Calculated properties

formula & case & method & remark & Al-Ni bond length (min) [angstrom] & longest Al–Ni bond [angstrom] & smallest bonded Al–Al distance [angstrom] & longest Al–Al bond [angstrom] & length of the Al-Cl bond to the adsorbed species [angstrom] \\
\hline
bare NiAl(110) & surface Al atom (bonded to 6 Ni and 4 Al, and to Cl of the adsorbate; 0.1 Å above the adsorbate-free surface's top heavy atom; one of 2 alike) beside reacted SiCl4 (split into Cl3Si (on Al and Ni) and Cl (on Al and Ni)), coverage 1.08 per nm² & r²SCAN+rVV10 & other products may be lower & 2.45 & 2.59 & 2.88 & 3.00 & 2.61 \\